Calculated properties

Calculations on an antifluorite rubidium sulphide(1 1 0) slab (terminated by half a plane of Rb₂S over Rb₂S, from the bulk band edges) with r²SCAN+rVV10 yield an electron affinity of 1.32 eV.
Calculations on GdYO₃ in Pnma with DFT-r2SCAN yield a volume of 14.6 Å³/atom.
Calculations on a SrTa₄O₁₁(101̄2) slab in P6₃22 (terminated by O over Ta₂O, O and 5 O) with DFT-r2SCAN yield an energy of occupied surface states above the valence band maximum of 0.27 eV, a depth of empty surface states below the conduction band minimum of 0.50 eV and a scalar surface stress ½ Tr f (positive if tensile) of 0.4 N/m.
With r²SCAN with HSE06 band edges, we obtain for Va_Ba in barium zinc niobate in P3̄m1 (2d position, fractional coordinates 1/3, 2/3, 0.34) (remark: further charges may be stable) a N_unpaired (q = +4) of 0.00, a N_unpaired (q = +3) of 1 and a N_unpaired (q = -2) of 0.00.
With DFT-r2SCAN, we obtain for the (001) surface of BaAg2GaSn in Imm2 (ending in Ag over Sn) a work function of 3.98 eV.
Calculations on an YCo₂Ge₂(1 0 1) slab in I4/mmm (terminated by half a plane of Y over Co) with DFT-r2SCAN yield a work function of 3.47 eV.
With r²SCAN with HSE06 band edges, we obtain for Al_Ge in Hf₃GeO₈ in P4̄3m an emission FWHM at 300 K for electron capture in charge state 0 of 0.65 eV.
Calculations on a Ba₂BiSbO₆(3 1 1̄) slab in C2/m (terminated by O over O and O, from the bulk band edges) with DFT-HSE06 yield an electron affinity of 2.68 eV.